tetragonal Ti2CN (I41/amd, No. 141), lithium–vacancy pair moving on the titanium sublattice, an ordered alloy / optB86b-vdW on r2SCAN geometries (remark: not checked against measurements) / solute-vacancy binding energy (positive if they attract) -0.12 eV
first transition state (TS1) along the pathway by which H3PO4 breaks the Si–O bond of Si(OH)3-OSi(OH)3 (a cluster representing SiO2) in water, 6 further explicit waters, etchant at 1 mol/L, associative path; at this point: Si-O forms / B3LYP-D4/C-PCM / Si-O distance (bond to the leaving group) 1.631 Å / magnitude of the imaginary frequency 149 cm-1 / Si-O distance (forming bond) 2.289 Å / angle between the forming bond and the bond to the leaving group 81 degrees
third transition state in the aqueous cleavage of the Zn-O bond of Zn(OH)(H2O)2-OZn(OH)(H2O)2 (a cluster model of an oxide of In, Ga, Zn or Sn, such as IGZO or ITO) by two HF, 3 further explicit waters, etchant at 1 mol/L, its parts already together, a path on which the metal first binds the new group; at this point: H transfer / B3LYP-D4/C-PCM / Zn-O distance (bond to the leaving group) 2.080 Å / magnitude of the imaginary frequency 476 cm-1
non-crystalline Ru36W54N10, melt-quenched / r2SCAN on PBEsol geometries (remark: a learned potential made the glass) / rough share of the projected density of states at the Fermi level (on Ru) 46 % / rough share of the projected density of states at the Fermi level (on W) 53 % / rough share of the projected density of states at the Fermi level (on N) 1 %
the reaction MoCl5(g) + 3/2 Si3H8(g) → MoSi2(s) + 5/2 SiCl2(g) + 6 H2(g) / ωB97M(2) with measured sublimation enthalpies and rev-vdW-DF2's formation energy of the solid (remark: the same calculation in ωB97M-V missed its lab check) / reaction enthalpy at 298 K -3.04 eV
Al/V co-doped tetragonal Hf0.5Zr0.5O2 (P42/nmc) with 9.38% Al and 9.38% V on the cation sites, stress-free, one quasi-random Hf13Zr13Al3V3O64 cell / LDA (remark: not checked against measurements; the tetragonal cell is distorted, and is tetragonal only on average) / mean optical permittivity 5.46
Be-doped m-HfO2 (P21/c), 3.12 cat% Be, with 1.56% compensating O vacancies, clamped to the polar phase's (001) plane at 0% biaxial strain, in its own lowest orientation, one quasi-random Hf31BeO63 cell / r2SCAN+rVV10 (remark: not checked against measurements) / energy relative to the polar Pca21 film -44.8 meV per formula unit
amorphous InGaZnO_x (In/Ga/Zn molar ratio 2/1/2), In atom (bonded to 5 O; to 6 O without the defect; 2.17 Å from the defect) at an O vacancy (charge +2; the missing O was bonded to 2 In and 1 Zn; nearest metals In at 2.2 Å, In at 2.3 Å, Zn at 2.5 Å, Zn at 2.9 Å and Ga at 3.5 Å) / HSE06 on r2SCAN geometries (remark: such values missed their lab check, which had only other elements; a learned potential made the glass) / quadrupole coupling C_Q of ¹¹⁵In 243 MHz
gas-phase dissociation BF3(PMe3) → BF2(PMe3) + F / CCSD(T)//ωB97X-D3(BJ) (remark: not checked against measurements) / bond dissociation energy at 0 K 6.98 eV
diffusion of the pair of substitutional Cl and a vacancy on Si sites along the coincidence interface of Si-terminated CoSi2(111) with β-Si3N4(0001), matched at 4:1 surface cells, rotated by 0°, Si3N4 strained by -1.2% and -1.2% / GGA-PBEsol (remark: the same calculation in r2SCAN missed its lab check; an idealized interface; depends on the coverage, as the cell is narrow) / segregation energy from the same defect in bulk CoSi2 (negative if bound) -1.39 eV
amorphous Ga-Zn oxide (Ga:Zn = 5:1), Ga atom (with a share of the trapped electrons; neighbours O at 1.87, 1.97 and 2.02 Å; nearest metal Ga at 2.54 Å; 1.78 Å from the defect) at an O vacancy holding one H (charge -1; as H on metal; the missing O was bonded to 2 Ga and 1 Zn; nearest metals Ga at 1.4 Å, Ga at 1.8 Å, Zn at 2.8 Å, Ga at 3.2 Å and Ga at 3.3 Å) / r²SCAN (remark: such values missed their lab check; a learned potential made the glass; metals trap two of the electrons; the sign means little, as η is near 1) / quadrupole coupling C_Q of ⁷¹Ga -23.9 MHz / field-gradient asymmetry η 0.90
bixbyite In2O3 (Ia-3), Se on O's site, net spin 1 μB at charge +3 and 0 μB at charge +2, in a metastable form at charge +2 / HISS (remark: it has rearranged away from the named sites; one charge is never the lowest (negative U); such values missed their lab check) / relaxation energy (charge +3, from the geometry of charge +2) 1.17 eV / Huang Rhys factor (charge +3, from the geometry of charge +2) 58 / effective phonon energy (charge +3, along the +3/+2 configuration coordinate) 17 meV / relaxation energy (charge +2, from the geometry of charge +3) 1.45 eV / Huang Rhys factor (charge +2, from the geometry of charge +3) 71 / effective phonon energy (charge +2, along the +3/+2 configuration coordinate) 18 meV
amorphous In-Zn mixed oxide with a molar In-to-Zn ratio of 2:1, O atom (bonded to 4 In; 3.00 Å from the defect) at an O vacancy holding one H (charge +1; as H on metal; the missing O was bonded to 3 In and 1 Zn; nearest metals In at 1.9 Å, In at 2.3 Å, In at 2.3 Å, Zn at 2.7 Å and In at 3.3 Å) / HSE06 on r2SCAN geometries (remark: such values missed their lab check; a learned potential made the glass) / quadrupole coupling C_Q of ¹⁷O 2.58 MHz
orthorhombic IrSi (Pnma, No. 62), osmium diffusion via vacancies, on Ir's site, paired with a vacancy of Ir, axes b < a < c / r²SCAN (remark: not checked against measurements; an upper bound; activation energies built on it missed their lab check) / migration barrier (along [010]) 3.09 eV / upper bound on the migration barrier (in all three dimensions) 3.19 eV / top of the highest hop in which the guest moves (above the lowest guest-vacancy pair) 3.00 eV
HfS2 (P-3m1) with P on 5.56% of the S sites (1.7×10²¹ cm⁻³), bulk layered crystal, periodic array of neutral dopants, at the undoped r2SCAN+rVV10 lattice, no spin-orbit coupling / TASK on r2SCAN+rVV10 geometries (remark: the same calculation in HSE06 missed its lab check) / computed change in the band gap on doping (between the host-like band edges) -0.345 eV
reaction of Si(OH)3–OSi(OSiH3)3 (model compound for SiO2) with HF and the H3O⁺ ion that cleaves the Si–O linkage in water, 3 further explicit waters, etchant at 1 mol/L, its parts already together, associative path / r2SCAN-D4/SMD//B3LYP-D4 (remark: this method missed its lab check; in ωB97M-V/SMD it lies below a neighboring minimum, so is no barrier from that side) / Gibbs energy of the second transition state relative to the separated reactants (H transfer, 25 °C) 31.3 kJ/mol
cubic Cu (Fm-3m, No. 225), (100) cleavage with Mg replacing Cu atoms at the fracture plane, 3.92 Mg per nm² or 1 per 4 primitive cells of the plane, neutral cell, cut between atomic planes 1.79 Å apart / r2SCAN+rVV10 on r2SCAN geometries (remark: the same calculation in r2SCAN missed its lab check) / change in the relaxed work of separation per Mg atom (its segregation energy from the crystal to the new surface, negative if it embrittles) -0.82 eV / relative change in the relaxed work of separation (from the pure crystal's) -12.6 %
(0001) surface of AlN with three fluorine atoms for every four outermost aluminum atoms, surface Al atom (bonded to 3 N and F; 1.8 Å below the adsorbate-free surface's top heavy atom; one of 2 alike) beside intact adsorbed SiH4, coverage 1.00 per nm² / PBEsol ΔSCF on r2SCAN+rVV10 geometries (remark: its lab check passed, but had no case like this; the slab has an unscreened polarization field; the slab's own field lowers the top's lines by roughly 0.55 eV against the substrate's; a bond of the surface opens) / core-level Al 2p3/2 binding-energy shift (relative to the substrate's own line) 0.81 eV
interstitial nitrogen just below the aluminum-terminated (001) surface of θ-phase CuAl2, the most weakly bound atom of an adsorbed layer of 5.5 N atoms/nm² (4 per cell), with the others left on the surface, most stable site 2.15 to 5 Å deep / r2SCAN+rVV10 on rescaled rev-vdW-DF2 geometries (remark: the same calculation in rev-vdW-DF2 missed its lab check on pure metals) / energy relative to N on the surface 0.72 eV
amorphous InGaZnO_x (In/Ga/Zn molar ratio 1/4/1), Zn atom (bonded to 3 O; to 4 O without the defect; 1.68 Å from the defect) at an O vacancy (charge 0; the missing O was bonded to 2 Ga and 1 Zn; nearest metals Ga at 1.6 Å, Zn at 1.7 Å, Ga at 2.2 Å, Ga at 2.6 Å and In at 3.3 Å) / LAK on r2SCAN geometries (remark: such values missed their lab check; a learned potential made the glass; the sign means little, as η is near 1) / quadrupole coupling C_Q of ⁶⁷Zn 18.2 MHz
a Si dangling bond (backed by three C) near the interface of nitrided SiO2 on the polar faces of 4H-SiC, 0.7 Å into the 4H-SiC from interface 1, the Si face, (0001), of 4H-SiC against nitrided SiO2, total charge -1, reaction: Si-H + H in a bond of the channel → bare Si + H2 / r2SCAN + harmonic transition-state theory (remark: one path at one site in one model; only one step of a longer route, starting from an intermediate; only H's modes are counted; no tunnelling; the same calculation in HSE06 missed its lab check) / kinetic isotope effect on the forward rate, hydrogen over deuterium (at 125 °C) 1.7 / kinetic isotope effect on the forward rate, hydrogen over deuterium (at 400 °C) 1.5 / kinetic isotope effect on the reverse rate, hydrogen over deuterium (at 125 °C) 1.9 / kinetic isotope effect on the reverse rate, hydrogen over deuterium (at 400 °C) 1.9
wurtzite ZnO(10-10) fluorinated to 11.9 F/nm², Cl atom (bonded to 2 Zn of the surface) of reacted ZrCl4 (split into Cl3F2Zr (with F2 from the slab, on O and Zn) and Cl (on Zn)), coverage 0.75 per nm² / PBEsol ΔSCF on r2SCAN+rVV10 geometries (remark: its lab check passed, but had no case like this; the surface is metastable, as it has a lower form; other products may be lower) / core-level Cl 2p3/2 binding energy (from the vacuum level of the adsorbate-free surface, calibrated to one measured line) 205.64 eV
clean (111) surface of iridium, reacted MgCp2 (split into C5H5Mg (on Ir) and C5H5 (on Ir)), coverage 0.98 per nm² / r2SCAN on r2SCAN+rVV10 geometries (remark: other products may be lower) / work function with the adsorbate 4.67 eV
cubic AuAl2 (Fm-3m, No. 225), lanthanum diffusion via vacancies, on Al's site, paired with a vacancy of Al / r²SCAN / Bader charge of La (at the transition state) 1.37 e / magnetic moment of La (at the transition state) 0 μB / relaxation volume (at the transition state) 12.3 Å³ / shortest La-Au distance (at the transition state) 2.97 Å / shortest La-Al distance (at the transition state) 2.98 Å
amorphous InGaZnO4 with 6.9 OH per nm², band of the bend of OH bonded to Ga and Hf (the higher in wavenumber of 2 such; one mode per cell) at the reacting site after the step O-HfCl3* + H2O → O-HfCl2(OH)* + HCl (earlier: HfCl4 binds at O-H and loses Cl as HCl), 1.2 nm² cell / r2SCAN+rVV10 (remark: one small patch, and a learned potential made the glass; other bonds also changed, which the equation doesn't show; the product may have lower forms) / share of the named motion in the band 75 %
Si on a Hf site at the (011) twin boundary of monoclinic HfO2, substituting for Hf 1.9 Å from the boundary plane, charge 0, one solute atom per 1.13 nm² / r²SCAN (remark: not checked against measurements) / segregation energy from a substitutional site in bulk HfO2 (negative if bound) -0.46 eV
Sn_4/Ge(100)-p(2×2), clean, asymmetric dimers, lowest form found, unreacted with the surface / HSE06+D3(BJ)//r2SCAN+rVV10 (remark: the same calculation in r2SCAN+rVV10 missed its lab check; the flat form isn't level) / binding energy per atom against isolated adatoms (positive if bound) 0.39 eV / binding energy per atom against free atoms (positive if bound) 3.60 eV / energy to split into adsorbed clusters of 2 and 2 atoms 0.47 eV
bare Rh(111), surface Rh atom (bonded to 9 Rh, and to C and Ru of the adsorbate; 0.2 Å above the adsorbate-free surface's top heavy atom) beside intact adsorbed Ru(EtCp)2, coverage 1.01 per nm² / r2SCAN ΔSCF on r2SCAN+rVV10 geometries (remark: its lab check passed, but had no case like this; partly dissociated, with a bond stretched by over 18%) / core-level Rh 3d5/2 binding energy (from the Fermi level, calibrated to one measured line) 307.19 eV / core-level Rh 3d5/2 binding-energy shift (relative to the substrate's own line) -0.03 eV / initial-state part of the Rh 3d5/2 shift (relative to the substrate's own line) -0.22 eV / final-state (screening) part of the Rh 3d5/2 shift (relative to the substrate's own line) 0.19 eV
gaseous Nb(tBu)Cl4, name: (tert-butyl)tetrachloroniobium / B2GP-PLYP-D3(BJ)//ωB97X-D3(BJ) (remark: not checked against measurements) / vertical ionization energy 9.61 eV / adiabatic ionization energy (the cation is in loosely held pieces) 7.72 eV / vertical electron affinity 2.29 eV / adiabatic electron affinity 2.65 eV / anion vertical detachment energy 2.85 eV
third transition state in the aqueous cleavage of the Ge-O bond of GeF3-OSi(OH)3 (a cluster model of a silicate of Ge) by OH⁻, 3 further explicit waters, etchant at 1 mol/L, associative path; at this point: Ge-O forms / ωB97M-V/SMD//B3LYP-D4 / Ge-O Wiberg bond order (bond to the leaving group) 0.68 / intrinsic atomic orbital charge on the central Ge 1.83 e / intrinsic atomic orbital charge on the leaving O -0.99 e / Ge-O Wiberg bond order (forming bond) 0.10
MgO, platinum incorporated on the magnesium sublattice (Pt_Mg), charge +1, spin 1/2, about D4h symmetry, nucleus: Pt with 6 O at 2.06 to 2.26 Å, part of the defect and with the most spin / DD-PBE0 on HSE06 geometries / net spin on the atom (in its Voronoi cell) 0.628 electrons
amorphous InGaZnO_x (In/Ga/Zn molar ratio 3/2/1), Zn atom (bonded to 4 O; 3.68 Å from the defect) at an O vacancy with one H 6.8 Å away (charge +1; as H on metal; the missing O was bonded to 2 In, 1 Ga and 1 Zn; the metals nearest to the vacant site are Zn at 1.9 Å, In at 1.9 Å, Ga at 2.3 Å, In at 2.5 Å and In at 3.4 Å) / LAK on r2SCAN geometries (remark: such values missed their lab check; a learned potential made the glass; includes a lasting rearrangement of the glass) / quadrupole coupling C_Q of ⁶⁷Zn 20.4 MHz